Task: estimate the DFT (PBEsol) result for KY2CuS4 in Cmcm.
Answer: theoretical band gap 0.87 eV

Q: What does PET-MAD-S 1.6 (machine-learned potential) give for Al7Mo in #200?
A: The V/N is 15.7 A^3/atom.

Task: estimate the DFT (PBE) result for GeLaO8SiTa in #119 (remark: doubtful).
Answer: CBM effective mass 2.27 m₀

Q: What does PBE+D3(BJ) give for AgI4Sc in #10?
A: The V/N is 34.0 A^3/atom.